First-principles data

Formula & Space group & System & Method & Remark & Result \\
\hline
the aqueous equilibrium [Sn(OH)4(H2O)2] + C2H4O2 ⇌ [Sn(C2H3O2)(OH)3(H2O)2] + H2O & - & ligand, in any protonation state: acetate & ωB97M-V/C-PCM//B3LYP-D4 with no outer waters & not checked against measurements, and ωB97M-V/SMD's mean absolute error on binding constants is 8.1 log units & log10 of the equilibrium constant at 25 °C 2.1 \\
reaction Ru(cymene)(chd)* → Ru(cyclo[C(C(CH3)2)CHCHC(CH3)CHCH])(chd)* + H* on Ru(0001) precovered with 3.8 NH per nm² & - & 1.59 nm² cell, chd: 1,3-cyclohexadiene, cymene: p-cymene & rev-vdW-DF2 & the barrier may be too high, as the path starts above the reactants' lowest state & C-H distance in the transition state (breaking bond) 1.47 Å; magnitude of the transition state's imaginary frequency (rigid slab) 824 cm-1; net Bader charge on the adsorbate in the transition state -0.32 e; zero-point correction to the forward barrier -0.26 eV \\
wet-etch step in which aqueous HF$_2$⁻ breaks the Si-H bond of SiGe (modeled as the cluster SiH$_2$(GeH$_3$)-H) & - & explicit solvation by 3 further H2O, 1 mol dm⁻³ etchant, by an associative mechanism & DLPNO-CCSD(T)/CBS//B3LYP-D4 plus ωB97M-V/SMD solvation & this method missed its lab check; the change with temperature is unreliable & log10 of the Eyring rate per bond in s⁻¹ (80 °C, 1 mol/L of etchant) -0.4 \\
bixbyite In$_2$O$_3$ & Ia$\bar{3}$, no. 206 & magnesium replacing indium (Mg$_{\mathrm{In}}$), charge 0, spin 1/2, on the In site with 6 O at a mean 2.19 Å, about C2 symmetry, nucleus: In with 6 O at 2.12 to 2.24 Å, 4.45 Å from the atom with the most spin, mean of 2 alike & PBEsol on HSE06 geometries & a lower, rearranged state exists; the isotropic part lacks core polarization & isotropic ¹¹⁵In hyperfine coupling a -9.39 MHz; axial ¹¹⁵In hyperfine coupling b (A∥ = a + 2b) 0.28 MHz \\
AlRu & Pm$\bar{3}$m, no. 221 & freestanding (110) thin film (t = 1.48 nm), 7-atomic-layer-thick film & RPBE on rescaled r2SCAN geometries & functionals differ widely on its moments & largest atomic magnetic moment 0.00 μB \\
GaSb & - & interstitial tantalum (Ta$_{\mathrm{i}}$) & r2SCAN+rVV10 & this charge state isn't settled & distance from the Ta atom to its nearest neighbour, Ga (charge +1) 2.61 Å \\
gas-phase DEA pathway from InH(OH) to the fragment anion OH⁻ and its neutral counterpart InH & - & - & CCSD(T)//ωB97X-D3(BJ) & not checked against measurements & thermochemical threshold energy at 0 K 0.62 eV \\
the 180° domain wall on (010) in polar orthorhombic (Pca21) Hf0.5Zr0.5O2 & - & with the tetragonal pattern reversed and the polar layers in register, which is locally Pbca, cations ordered in planes that alternate along c & r2SCAN+rVV10 & not checked against measurements & wall energy -30.5 mJ/m²; barrier for the whole wall to move one step (with oxygen crossing the cation plane) 211.0 mJ/m²; field that removes the barrier for the whole wall to move at 0 K (with oxygen crossing the cation plane) 14 MV/cm; change in polarization across the wall (with oxygen crossing the cation plane) 134.4 μC/cm²; expansion across the wall -3 pm \\
monoclinic HfO$_2$ & - & lithium replacing hafnium (Li$_{\mathrm{Hf}}$), charge -2, spin 1/2, about C1 symmetry, nucleus: Hf with 7 O at 2.04 to 2.22 Å, 2.21 Å from the atom with the most spin & r2SCAN on HSE06 geometries & this charge is never the stable one; the isotropic part lacks core polarization & isotropic ¹⁷⁷Hf hyperfine coupling a -18.0 MHz; axial ¹⁷⁷Hf hyperfine coupling b (A∥ = a + 2b) -0.71 MHz \\
low-density amorphous structure of InGaZnO$_4$ at 5.24 grams per cubic centimetre & - & O atom (bonded to 1 In and 2 Ga at 1.83 to 2.28 Å), melt-quench model no. 7, without defects & r²SCAN & such values missed their lab check; a learned potential made the glass & quadrupole coupling C_Q of ¹⁷O -4.44 MHz; field-gradient asymmetry η 0.73 \\
amorphous multicomponent oxide with In, Ga and Zn cations in a mole ratio of 3:2:1 & - & In atom (neighbours O at 2.00, 2.12, 2.16 and 2.19 Å; nearest metal Ga at 2.83 Å; 1.94 Å from the defect) at an O vacancy (charge +1; the missing O was bonded to 3 In and 1 Ga; nearest metals Ga at 1.5 Å, In at 1.9 Å, In at 2.3 Å, In at 2.9 Å and Ga at 3.7 Å) & HSE06 on r2SCAN geometries & a learned potential made the glass; this form is never the stable one in HSE06 & net s spin on the atom (in its PAW sphere) 0.032 electrons; net p spin on the atom (in its PAW sphere) 0.045 electrons; net d spin on the atom (in its PAW sphere) 0.017 electrons \\
GeSi$_3$ & P$\bar{4}$m2, no. 115 & lithium replacing germanium (Li$_{\mathrm{Ge}}$), chemically ordered alloy & r²SCAN & this charge state isn't settled & distance from the Li atom to its nearest neighbour, Si (charge 0) 2.42 Å; displacement of the Li atom from the lattice site (charge 0) 0.22 Å; distance from the Li atom to its nearest neighbour, Si (charge -1) 2.32 Å; displacement of the Li atom from the lattice site (charge -1) 0.55 Å \\
bare C54 TiSi$_2$(001) surface & - & tricarbonyl(trimethylenemethane)ruthenium adsorbed on a full inhibitor layer of trimethoxy(propyl)silane (bound by Si(nPr)(OMe)3 → SiC5H13O2* + CH3O*; 1.3 per nm²), less one molecule per cell,, supercell area of 1.57 nm² & transition-state theory on rev-vdW-DF2//r2SCAN+rVV10 & not checked against measurements; the slab has a lower form; with estimated vibrations & Arrhenius activation energy of molecular desorption (250 °C) 3.04 eV; log10 of the rate constant of molecular desorption in s⁻¹ (150 °C) -17.0; log10 of the rate constant of molecular desorption in s⁻¹ (250 °C) -10.1; log10 of the rate constant of molecular desorption in s⁻¹ (350 °C) -5.4 \\
β-Si3N4(0001) with 6.0 NH2 and 6.0 NH per nm² & - & reaction N-H* + SiH2(NEt2)2 → N-SiH2(NEt2)* + HNEt2 (first ligand exchange), 1.50 nm² cell & HSE06-D3(BJ)//r2SCAN+rVV10 & r2SCAN+rVV10 missed its lab check on barriers & activation barrier (from the adsorbed state) 1.16 eV; transition-state energy (relative to the separated reactants) 0.44 eV; reverse barrier (from the adsorbed products) 1.38 eV; overall barrier (largest rise from any state to a later one, desorption included) 1.16 eV \\
one Ta atom on free-standing monolayer 1T-PtSe2 with one Se vacancy in the upper face & - & where it lands from above & r2SCAN+rVV10 & this method missed its lab check & height above the sheet's mid-plane 1.07 Å \\
H loss from SiH$_3$N(C(CH$_3$)(NCH$_3$))(CH$_3$)* to give SiH$_2$N(C(CH$_3$)(NCH$_3$))(CH$_3$)* + H* on the Ir(111) facet & - & - & optB88-vdW//rev-vdW-DF2 & the same calculation in rev-vdW-DF2 missed its lab check; it probably has a faster way to split; no saddle, as the path falls straight to the products; a reactant or product has no intact minimum; further bonds break past the saddle & energy of the proposed path's top relative to the gas-phase reactant -3.26 eV \\
the reaction AlCpI* → AlI* + (Cp)* on Al/Ni-terminated NiAl(110) & - & - & optB88-vdW//rev-vdW-DF2 & this method puts whole depositions too far uphill & reaction energy (each species adsorbed separately) 0.34 eV \\
gas-phase negative ion formation via e⁻ + CHFClBr → CFClBr + H⁻ & - & - & ωB97M-V//ωB97X-D3(BJ) & not checked against measurements & thermochemical threshold energy at 0 K 3.36 eV \\
one W atom on free-standing graphene with a four-atom vacancy (one C plus its three nearest neighbours removed) whose 6 rim atoms each carry one H & - & - & rev-vdW-DF2 on r2SCAN+rVV10 geometries & the same calculation in r2SCAN+rVV10 missed its lab check & energy relative to the free atom (at the transition state for passing through) -2.12 eV; energy relative to an adatom on the pristine sheet (at the transition state for passing through) -1.44 eV \\
SiMe3(NMe2) adsorbed on Mo(110), with half a layer of O in threefold hollows (2×1) & - & molecular adsorbate, areal density 0.89 nm⁻² & RPA@PBEsol//r2SCAN+rVV10 & not checked against measurements & adsorption energy (negative if bound) -0.66 eV \\
gas-phase dissociative electron attachment e⁻ + PCl2(NEtMe) → PCl(NEtMe)⁻ + Cl & - & - & ωB97M-V//ωB97X-D3(BJ) & not checked against measurements & thermochemical threshold energy at 0 K 2.29 eV \\
α-cristobalite SiO2(101) with 4.9 single silanols per nm² & - & surface O atom (bonded to H and Si, and to Hf of the adsorbate; level with the adsorbate-free surface's top heavy atom) beside the adsorbed product of the step O-Hf(NEtMe)3* → O-Hf(NEtMe)(NMeCHMe)* + HNEtMe (earlier: Hf(NEtMe)4 binds at O-H and loses NEtMe as HNEtMe), coverage 0.61 per nm² & r2SCAN on r2SCAN+rVV10 geometries & the product may have lower forms & Bader charge of O (ground state) -1.45 e; Bader charge of O (with the core hole, counting its charge) -0.89 e \\
HfSiO$_4$ & I4$_1$/amd, no. 141 & vacancy–vacancy defect pair (Va$_{\mathrm{O}}$–Va$_{\mathrm{Hf}}$), charge -2, atom: Hf with 7 O at 1.97 to 2.42 Å, 2.3 Å from the defect & r2SCAN ΔSCF & such values missed their lab check, which had only other elements; the frozen core may make Hf's shifts 10 to 20% too large & core-level Hf 4f binding-energy shift (relative to the perfect crystal) -0.42 eV; initial-state part of the Hf 4f shift (relative to the perfect crystal) -0.46 eV; final-state (screening) part of the Hf 4f shift (relative to the perfect crystal) 0.04 eV \\
CH(ad) + O(ad) → C(ad) + OH(ad) on (111)-oriented Ni & - & - & r2SCAN+rVV10//rev-vdW-DF2 & the same calculation in rev-vdW-DF2 missed its lab check & activation barrier from the separately adsorbed reactants 1.79 eV \\
neutral B atom interacting with a neutral Mo atom in vacuum & - & lowest state found, impact parameter b = 0, vs. E$_{cm}$ & scalar-relativistic r2SCAN & not checked against measurements & distance of closest approach (at 1 eV) 1.436 Å; distance of closest approach (at 3 eV) 1.358 Å; distance of closest approach (at 10 eV) 1.207 Å; distance of closest approach (at 30 eV) 1.017 Å; distance of closest approach (at 100 eV) 0.791 Å; distance of closest approach (at 300 eV) 0.579 Å \\
reaction AlCpCl2* → AlCpCl* + Cl* on Al-terminated Al3Ti(110) & - & - & harmonic transition-state theory on RPBE//rev-vdW-DF2 & - & log10 of the forward rate constant in s⁻¹ (200 °C) 11.6; log10 of the forward rate constant in s⁻¹ (300 °C) 11.8; log10 of the forward rate constant in s⁻¹ (400 °C) 12.0; log10 of the backward rate constant in s⁻¹ (300 °C, per site at unit coverages) 11.7; log10 of the reaction probability per collision from the gas (300 °C) 0.0 \\
interfacial Pd in the Cu(111)/N-TaN(0001) coincidence interface (N-terminated TaN, WC structure type) & - & one solute per 0.66 nm² of interface, lattice-matched at 4:3 surface cells with a 30° twist, mismatch strain of -0.6% and -0.6% taken up by TaN & GGA-PBEsol & the same calculation in r2SCAN missed its lab check; an idealized interface, with no sites tried inside the TaN; the fracture surfaces are metastable & Rice-Wang change in the work of separation per solute atom (negative if embrittling) (solute on the TaN fracture surface) 1.28 eV \\
gaseous SiBr3CH3 & - & partial pressure 10 Pa in 100 Pa of N$_2$ & unimolecular rate theory on CCSD(T)//PBE0-D3(BJ) & the same calculation in ωB97M-V missed its lab check on main-group rates & log10 of the total one-step unimolecular decomposition rate in s⁻¹ (100 °C) -32.2; log10 of the total one-step unimolecular decomposition rate in s⁻¹ (200 °C) -22.3; log10 of the total one-step unimolecular decomposition rate in s⁻¹ (300 °C) -15.6; log10 of the total one-step unimolecular decomposition rate in s⁻¹ (400 °C) -10.7; temperature at which the total one-step unimolecular decomposition rate reaches 0.01 s⁻¹ 715 °C \\
electron-induced cleavage of a free HNO$_3$ molecule into neutral NO$_2$, the OH⁺ fragment ion and 2 outgoing electrons & - & parent molecule: nitric acid & ωB97M-V//ωB97X-D3(BJ) & - & thermochemical threshold energy at 0 K 15.08 eV \\
organosilicate glass (SiCOH) with one methyl group to three Si (modelled as Si30C10O55H30) & - & one Xe atom, at one cell's bottleneck, centred 1.5 Å from the nearest atom of the undisturbed glass, closest contact Xe to H 2.81 Å, at the transition state & r2SCAN+rVV10 & the glass is a bond-switching model & harmonic wavenumber of the guest with the glass held still (highest mode) 100 cm-1; harmonic wavenumber of the guest with the glass held still (2nd highest mode) 80 cm-1 \\
one Al atom on free-standing pristine monolayer 1H-WS2 & - & - & rev-vdW-DF2 on r2SCAN+rVV10 geometries & the same calculation in r2SCAN+rVV10 missed its lab check & binding energy (at its deepest site, against the free atom, positive if bound) 1.04 eV; energy relative to the free atom (at the transition state for passing through) 3.51 eV \\
wurtzite AlN & P63mc & Fe on Al's site, charge -1, 4 unpaired electrons & HSE & - & on-site force constant of Fe (softest direction) 5.0 eV/Å²; on-site force constant of Fe (intermediate direction) 12.6 eV/Å²; on-site force constant of Fe (stiffest direction) 20.4 eV/Å² \\